We ran r2SCAN-D4/SMD//B3LYP-D4 on the Si–O bond-breaking step in the wet etching of SiO2 (modeled by the Si(OH)2F-OSiH3 cluster) by CH3COOH(aq) (associative pathway, 3 additional explicit waters, etchant concentration 1 mol/L) (remark: this method missed its lab check) and found that its Δ‡G at 25 °C (greatest increase from the reactants or any preceding local minimum) is 73.3 kJ mol⁻¹ and its log₁₀(k_TST/s⁻¹) per bond (25 °C, [etchant] = 1 M) is -0.1. We ran LC-ωPBE-D3(BJ)/SMD//B3LYP-D4 on the aqueous scission of the silicon–nitrogen bond in Si(CH3)2(NH2)-NHSiH3 (a molecular model for SiCN) by HF in the presence of H3O⁺ (microsolvated by 3 additional H2O, c(preassociated etchant) = 1 mol/L, associative path) (remark: this method missed its lab check; ωB97M-V's Si-N barriers are far below those from measured etch rates) and found that its Δ‡G at 25 °C (greatest increase from the reactants or any preceding local minimum) is 28.9 kJ mol⁻¹ and its log10 of the per-bond transition state theory rate in s⁻¹ at 25 °C with 1 M preformed etchant complex is 7.7. We ran LC-ωPBE-D3(BJ)/SMD//B3LYP-D4 on the SiH2(SiH3)-SiH3 + HO2⁻ reaction in water (Si–Si bond oxidation, silicon cluster model) (1 M etchant, +3 explicit H2O, multi-step oxidation) (remark: this method missed its lab check) and found that its Δ‡G at 25 °C (greatest increase from the reactants or any preceding local minimum) is 72.5 kJ mol⁻¹ and its log₁₀(k_TST/s⁻¹) per bond (25 °C, [etchant] = 1 M) is 0.1. We ran PBE0-D3(BJ)/SMD//B3LYP-D4 on the aqueous cleavage of the Si-O bond of Si(CH3)(OH)2-OSiH3 (a cluster model of a low-k organosilicate) by HF with acetic acid (with 3 extra waters treated explicitly, 1 mol L⁻¹ preassembled etchant, via an associative path other than the lowest path identified) (remark: this method missed its lab check) and found that its Δ‡G at 25 °C (greatest increase from the reactants or any preceding local minimum) is 59.0 kJ mol⁻¹. When the SiH2F-SiH3 + HO2⁻ reaction in water (Si–Si bond oxidation, silicon cluster model) (1 M etchant, +3 explicit H2O, multi-step oxidation) is calculated with ωB97M-V/C-PCM//B3LYP-D4 (remark: this method missed its lab check), the Δ‡G at 25 °C (greatest increase from the reactants or any preceding local minimum) is 33.6 kJ mol⁻¹ and the log₁₀(k_TST/s⁻¹) per bond (25 °C, [etchant] = 1 M) is 6.9. When the aqueous oxidation of the Ge-Ge bond of GeH(GeH3)(OH)-GeH3 (a cluster model of germanium) by HO2⁻ (3 further explicit waters, etchant at 1 mol/L, one-step oxidation) is calculated with PBE0-D3(BJ)/SMD//B3LYP-D4 (remark: this method missed its lab check; ωB97M-V's barriers for Ge and SiGe are far above those from measured etch rates), the Δ‡G at 25 °C (greatest increase from the reactants or any preceding local minimum) is 72.9 kJ mol⁻¹ and the log₁₀(k_TST/s⁻¹) per bond (25 °C, [etchant] = 1 M) is 0.0. When the aqueous cleavage of the Ge-Si bond of Ge(SiH3)F2-SiH3 (a cluster model of SiGe) by OH⁻ (3 further explicit waters, etchant at 1 mol/L, associative path) is calculated with LC-ωPBE-D3(BJ)/SMD//B3LYP-D4 (remark: this method missed its lab check; ωB97M-V's barriers for Ge and SiGe are far above those from measured etch rates), the Δ‡G at 25 °C (greatest increase from the reactants or any preceding local minimum) is 125.4 kJ mol⁻¹ and the log₁₀(k_TST/s⁻¹) per bond (25 °C, [etchant] = 1 M) is -9.2. We ran PBE0-D3(BJ)/SMD//B3LYP-D4 on the aqueous cleavage of the Si-O bond of Si(CH3)3-OSiH3 (a cluster model of a low-k organosilicate) by water (helped by NH4⁺) (3 further explicit waters, etchant at 1 mol/L, direct path with no adduct) (remark: this method missed its lab check) and found that its Δ‡G at 25 °C (greatest increase from the reactants or any preceding local minimum) is 120.1 kJ mol⁻¹ and its log₁₀(k_TST/s⁻¹) per bond (25 °C, [etchant] = 1 M) is -8.2.